First-principles data

NdPdBi (F-43m); SevenNet-l3i5 (machine-learned potential) (remark: not the ground state); energy of formation -0.95 eV per atom